LAK on r²SCAN geometries run on amorphous Ga2O3, Ga atom (neighbours O at 1.82, 1.85, 1.86 and 1.87 Å; nearest metal Ga at 3.05 Å; 5.21 Å from the defect) at an O vacancy holding one H (charge 0; as H on metal; the missing O was bonded to 4 Ga; nearest metals Ga at 1.7 Å, Ga at 2.2 Å, Ga at 2.2 Å, Ga at 2.3 Å and Ga at 3.4 Å) (remark: not checked against measurements; a learned potential made the glass; the isotropic part lacks core polarization; this form is never the stable one in HSE06) finished: isotropic ⁶⁹Ga hyperfine coupling = 86.0 MHz, principal ⁶⁹Ga hyperfine value (smallest in size) = 83.0 MHz, principal ⁶⁹Ga hyperfine value (middle in size) = 84.0 MHz, principal ⁶⁹Ga hyperfine value (largest in size) = 90.0 MHz